- ordered GeS0.5Se0.5 (R-3m, No. 166): PW91 average volume per atom 22 Å3/atom
- Ag2 As1 I1 Pb1 (P3m1, No. 156), -1.5% equibiaxial strain in (0001): GGA-PBEsol unit-cell parameter a 4.352 angstrom, c lattice constant 8.044 angstrom, mass per unit volume 7.864 g cm⁻³, average nearest-neighbor distance 2.714 angstrom, shortest I–neighbor distance in the first coordination shell 2.933 angstrom, distance from I to its farthest first-shell neighbor 3.584 angstrom
- ordered W0.5Mo0.5Te2, free-standing 2D crystal: HSE06@PBE calculated bandgap 1.7 eV
- Ge1 Si5 (Cm, No. 8), +2.4% equibiaxial strain in (001): PBE0@PBE calculated smallest direct gap 1.638 eV